Computed values

## CdFe2I6Cl2 (P-3, No. 147)
r2SCAN+U+rVV10 shifted to the HSE06 gap results
computed onset above band gap: 0.19 eV
onset of direct absorption at 10 per μm: 2.40 eV
direct absorption at 589 nm: 0.00 per μm
efficiency of an ideal solar cell 0.5 μm thick by direct absorption: 15.5 %

## Tl3CePu2S6 (C2/m, No. 12)
r2SCAN+rVV10 shifted to the HSE06 gap results
computed onset above band gap: 0.02 eV
onset of direct absorption at 10 per μm: 3.72 eV
direct absorption at 589 nm: 0.00 per μm
efficiency of an ideal solar cell 0.5 μm thick by direct absorption: 11.6 %